DFT results

Q: What does DFT (r2SCAN) give for Ca2Pd2Ge (C2/c, No. 15)?
A: The ΔEf is -0.80 eV per atom.

Q: What does DFT (r2SCAN) give for V6MnSi (Pm-3, No. 200)?
A: The cell volume per atom is 12.8 Å^3/atom.

Task: estimate the r²SCAN+U result for Sr2Mn(OH)6 (P21/c).
Answer: ΔEf -1.86 eV per atom

Q: What does DFT (r2SCAN) give for Sc3AlSi2 (Cmcm)?
A: The density is 3.17 g/cc, the energy above the convex hull of competing phases is 30 meV/atom, the cohesion energy is 4.90 eV per atom and the DOS(EF) is 0.55 per eV per atom.

Task: estimate the hybrid DFT (HSE06) result for Bi4MgTe7 (P-3m1, No. 164).
Answer: computed minimum vertical gap between the valence and conduction bands 0.98 eV

Q: What does r²SCAN+rVV10 give for the (130) surface of Zn3In2Te6 (C2, No. 5)?
A: The surface energy σ is 0.48 J/m^2.

Q: What does r²SCAN+rVV10 give for the (210) surface of ordered ZnTe0.25S0.75 (P-43m, No. 215)?
A: The surface energy σ is 0.85 J/m^2.

Q: What does Boltzmann equation in r²SCAN give for ordered Hg0.8Cd0.2Se (I-4m2, No. 119)?
A: The mean fractional phonon linewidth ⟨Γ/ω⟩ at T = 300 K from r²SCAN is 9.7 %.

Task: estimate the r²SCANh result for Ga2SiS (I-42d, No. 122).
Answer: computed band gap Eg 2.20 eV

Task: estimate the HSE06, on the structure from r²SCAN, of the electrons alone, at long wavelengths result for CdAlSbTe (R3m, No. 160).
Answer: n_HSE06 2.948 and Δn (HSE06) 0.042

Task: estimate the DFT (r2SCAN) result for La2SnSe (I41/amd, No. 141).
Answer: modulus of rigidity 33 GPa and modulus of elasticity in tension 82 GPa

Task: estimate the r²SCAN+rVV10 result for the (0001) surface of V5GaC2 (P63/mmc, No. 194).
Answer: surface energy σ 2.88 J/m^2

Task: estimate the Ziman's formula (on r²SCAN's electron-phonon coupling, with PBEsol's spin-orbit correction) result for Ta3S2 (I4/mmm).
Answer: r2SCAN phonon-limited temperature coefficient of resistivity α at 300 K with any correction for spin-orbit coupling 0.360 % per K

Task: estimate the r²SCAN+rVV10 result for Pr3SbTe2 (C2/m, No. 12).
Answer: cell volume per atom 32.8 Å^3/atom

Q: What does DFT (r2SCAN) give for CuHg2BS4 (I-4, No. 82)?
A: The density is 6.52 g/cc, the energy above the convex hull of competing phases is 34 meV/atom and the cohesion energy is 3.16 eV per atom.

Q: What does DFT (r2SCAN) give for AgCd5 (Cm, No. 8)?
A: The cell volume per atom is 20.3 Å^3/atom.

Task: estimate the DFT (r2SCAN) result for AgMgGaTe3 (Cc).
Answer: ΔEf -0.56 eV per atom

Q: What does G0W0@r²SCAN, with spin-orbit coupling where it matters, averaged at 300 K, over all directions give for hexagonal perovskite Ba5Ta4O15?
A: The average electron effective mass me* from G0W0 is 1.19 m_0.

Q: What does DFT (r2SCAN) give for Sr2SnO4 (P42/ncm, No. 138)?
A: The cell volume per atom is 14.9 Å^3/atom.

Task: estimate the Boltzmann equation in r²SCAN+U result for MnFeGaO4 (Imma, No. 74).
Answer: relative contribution of phonon coherences to the lattice thermal conductivity at 300 K (BTE, r2SCAN+U) 2.89 % and mean phonon Γ/ω at 300 K (r2SCAN+U BTE) 2.03 %

Task: estimate the Boltzmann equation in r²SCAN+rVV10 result for CuCdAuSiTe4 (I-4, No. 82).
Answer: r2SCAN BTE coherent share of κ_lat at 300 K 19.55 %, max-to-min anisotropy ratio of the phonon thermal conductivity at 300 K from r²SCAN BTE calculations 1.38, worst-direction phonon thermal conductivity kph at 300 K (Boltzmann transport, r2SCAN) 0.40 W/m-K, mean relative spectral width of the phonon modes at 300 K from Boltzmann transport theory at the r²SCAN level 5.95 % and Tr(κL)/3 at 300 K from DFT (r2SCAN) and the Boltzmann transport equation 0.51 W/m-K

Task: estimate the r²SCAN+D4 result for TaSe (R-3m).
Answer: modulus of rigidity 24 GPa and modulus of elasticity in tension 63 GPa

Task: estimate the DFT (PBEsol) result for HfNbN (P4/nmm, No. 129).
Answer: computed band gap Eg 0.00 eV

Q: What does hybrid DFT (HSE06) give for Cu2MgIn2S5 (C2, No. 5)?
A: The net magnetization is 0.00 μ_B/atom.

Task: estimate the r²SCAN+rVV10 result for ScSbTe (Pnma, No. 62).
Answer: net magnetization 0.00 μ_B/atom

Q: What does DFT (r2SCAN) give for Rb3AuGe4 (Pmmn, No. 59)?
A: The highest principal lattice thermal conductivity (LTC) at 300 K from an r2SCAN phonon BTE calculation is 0.85 W/m-K.

Task: estimate the DFT (r2SCAN) result for Fe5IrSi2 (P-4m2, No. 115).
Answer: cell volume per atom 11.7 Å^3/atom

Task: estimate the DFT (r2SCAN) result for the (111) surface of Nb3Al2 (P4/mbm, No. 127).
Answer: surface energy σ 2.46 J/m^2

Q: What does DFT (r2SCAN) give for BaAu2 (P6/mmm, No. 191)?
A: The modulus of rigidity is 18 GPa and the modulus of elasticity in tension is 49 GPa.

Q: What does r²SCAN+U give for Mg3VO4 (Pm-3m, No. 221)?
A: The bulk elastic modulus is 172 GPa.

Q: What does isotropic Eliashberg theory in r²SCAN give for CoGa3 (P42/mnm, No. 136)?
A: The isotropic Eliashberg Tc is 0.3 K.

Q: What does DFT (r2SCAN) give for Sc3CdN (Pm-3m, No. 221)?
A: The density is 4.91 g/cc, the energy above the convex hull of competing phases is -99 meV/atom, the cohesion energy is 4.71 eV per atom and the DOS(EF) is 0.16 per eV per atom.